LaY2Al6 in P6/mmm, No. 191 | r²SCAN | lanthanum 5d density of states at the Fermi energy per eV per lanthanum atom 0.76 | lanthanum 4f density of states at the Fermi energy per eV per lanthanum atom 0.080 | yttrium 4d density of states at the Fermi energy per eV per yttrium atom 0.75 | aluminum 3p density of states at the Fermi energy per eV per aluminum atom 0.24
Ca3NiC4 in C2/m, No. 12 | r²SCAN | calcium 3d density of states at the Fermi energy per eV per calcium atom 0.45 | nickel 3d density of states at the Fermi energy per eV per nickel atom 0.14 | carbon 2p density of states at the Fermi energy per eV per carbon atom 0.29
NiPt3Cu2 in P4/mmm, No. 123 | r²SCAN | nickel 3d density of states at the Fermi energy per eV per nickel atom 1.06 | platinum 5d density of states at the Fermi energy per eV per platinum atom 0.59 | copper 3d density of states at the Fermi energy per eV per copper atom 0.29
MnPd6Cu3 in P21/m | r²SCAN | manganese 3d density of states at the Fermi energy per eV per manganese atom 0.14 | palladium 4d density of states at the Fermi energy per eV per palladium atom 0.65 | copper 3d density of states at the Fermi energy per eV per copper atom 0.24